Calculated properties

BAs (F-43m) with O on 1.56% of the As sites (5.7×10²⁰ cm⁻³), periodic array of neutral dopants, at the undoped r2SCAN lattice, site symmetry mm2, no spin-orbit coupling; DFT-r2SCAN (remark: not checked against measurements; another form is close in energy, and other methods may prefer it); theoretical mean energy of the in-gap dopant band (minority spin, VBM = 0) 1.15 eV; theoretical minority-spin in-gap impurity band minimum (energy above the VBM) 0.90 eV; theoretical highest energy of the dopant-induced gap band in the minority spin channel with respect to the VBM 1.27 eV; occupancy of the minority-spin in-gap impurity band 0.0 %; fraction of the minority-spin in-gap impurity band localized on O 5 %; total projected weight on O's neighbors of the in-gap impurity states in the minority spin channel 40 %